Computed values

[HSE] (100) Sc2Ru3Al surface (space group Cmmm, no. 65), 4.3 Å film: calculated band gap E_g = 0.0 eV
[r2SCAN+D4] SbTeCl (space group P3m1, no. 156), neutral native tellurium interstitial, 27-atom cell, from the pure elements (remark: doubtful: it includes the strain energy of another functional's geometry): formation energy E_f = 1.9 eV
[HSE06+D3(BJ)] HfZr4Se7Te3 (space group P3m1, no. 156): ΔH_f = -1.4 eV atom⁻¹
[r²SCAN] Mg2Pd3Zn4 (space group C2/m): lattice parameter a = 9.046 Å, b-axis length = 3.915 Å, unit-cell parameter c = 8.207 Å, D_calc = 7.847 g/cm³, mean nearest-neighbor separation = 2.626 Å, ∠(a, c) of the conventional cell = 113.6 deg
[optB86b-vdW] Sb8Te3 (space group C2/m, no. 12), iodine substituting for tellurium (6-fold site), 1 in 9 (remark: doubtful: it includes the strain energy of another functional's geometry): ΔE_sub = -0.1 eV
[r²SCAN] Ti2Cr2GaS8 (space group Imm2, no. 44), selenium substituting for sulfur (next to 2 Cr, 1 Ga and 1 Ti), 1 in 16: ΔE_sub = 0.4 eV
[PET-OMAD-S (machine-learned potential)] A15 V3Ir (space group Pm-3n, no. 223), platinum substituting for vanadium, 1 in 24: ΔE_sub = 0.1 eV
[GGA-PBEsol] Y3Sc2In2N7 (space group Imm2, no. 44), neutral yttrium-site vacancy (site 3 of 3), 28-atom cell (remark: doubtful: the moment doesn't fit the electron count, so bands are partly filled on this k-mesh): calculated largest E_g near the Fermi energy = 1.183 eV, calculated E_gap (HOMO-LUMO) = 0.000 eV
[v2-sregTM] TaWGe2Si2 (space group P4/mmm): density of states N(E) averaged over approximately E_F ± 0.4 eV = 0.241 states/eV per atom
[DFT-LDA] Sc2Te3 (space group R-3c), (0001) surface, 13.2 Å film: EA = 5.2 eV
[sX-LDA] ZrPtSSe3 (space group Cm), sheet, 1 layer (remark: doubtful): EA = 5.1 eV
[HSE] Ta4Cr2C3 (space group P3m1), Nb substituting for Ta (site 4 of 4), 1 in 16: density of states N(E) averaged over approximately E_F ± 0.4 eV = 0.295 states/eV per atom
[GGA-PBEsol] SrIrZn2 (space group R-3m), (11-20) surface, 8.6 Å film: surface energy γ = 1.1 J m⁻²
[HSE] Sr2ZnPAs, (100)-oriented film, about 14 Å thick (on the ordered crystal's own axes): calculated band gap E_g = 1.1 eV
[r²SCAN] InI2 (indium diiodide) (space group Pnna, no. 52), (001) face, 11.0 Å film: EA = 4.0 eV
[DFT-LDA] PtCuAl4 (space group C2/m, no. 12) (remark: doubtful): density of states N(E) averaged over approximately E_F ± 0.4 eV = 0.325 states/eV per atom
[DFT-LDA] (110) Nb2CrMn surface (space group Fm-3m, no. 225), 6.5 Å film: density of states N(E) averaged over approximately E_F ± 0.2 eV = 1.151 states/eV per atom, spin polarisation of the electronic states near the Fermi level = -10.94 %, largest single-site spin moment (m_max) = 1.722 Bohr magnetons
[MACE-MPA-0 (machine-learned potential)] (101) RuNi4Al5 surface (space group P4/mmm, no. 123), 11.4 Å film: surface energy γ = 2.4 J m⁻²
[HSE] (110) CdSnBi2 surface (space group I-42d, no. 122), 7.1 Å film: calculated band gap E_g = 0.2 eV
[r²SCAN] Ba2PtNi (space group R3m, no. 160), neutral barium-site vacancy (site 2 of 2), 28-atom cell, from the pure elements: formation energy E_f = 2.1 eV
[GGA-PBEsol] Ba3ScTi2O9 (space group P-3m1), neutral Ba vacancy (site 1 of 2), 30-atom cell: density of states N(E) averaged over approximately E_F ± 0.4 eV = 0.593 states/eV per atom, largest single-site spin moment (m_max) = 0.431 Bohr magnetons
[r2SCAN+rVV10] Mg3Zn4S2Se5 (space group R3m, no. 160), arsenic substituting for sulfur (next to 4 Zn), 1 in 6 (remark: doubtful: it includes the strain energy of another functional's geometry): ΔE_sub = 2.6 eV
[GGA-PBEsol] (100) Zr2TiSi2 surface (space group P4/mbm, no. 127), 3.4 Å film: density of states N(E) averaged over approximately E_F ± 0.2 eV = 1.395 states/eV per atom
[GGA-PBEsol] La2Ni4AlP3 (space group P-4m2, no. 115), neutral phosphorus-site vacancy (4-fold site), 30-atom cell: density of states N(E) averaged over approximately E_F ± 0.4 eV = 0.684 states/eV per atom